formula  space group  method  specific surface energy [J/m^2]
WMn3O6(10-17)  R3, no. 146  r²SCAN+U+rVV10  1.16